First-principles data

Q: What does r2SCAN meta-GGA give for the (110) surface of Au2GaSb (space group I-42d) (11.2 Å film) (remark: doubtful: it includes the strain energy of another functional's geometry)?
A: The surface formation energy is 0.46 J/m².

Q: What does PET-OMat-S (machine-learned potential) give for the (1 1 0) surface plane of Co3CuAl2 (space group P4mm, tetragonal) (t_film = 3.9 Å)?
A: The surface formation energy is 1.68 J/m².

Q: What does HSE06 hybrid DFT give for the (1 0 0) surface plane of ZrNb2VN4 (space group Imm2, orthorhombic) (t_film = 4.5 Å) (remark: doubtful: it includes the strain energy of another functional's geometry)?
A: The surface formation energy is 2.65 J/m².

Task: estimate the r2SCAN meta-GGA result for the (1 0 1) surface plane of VW4Si3 (space group I4/mcm, tetragonal) (t_film = 4.3 Å).
Answer: surface formation energy 2.33 J/m²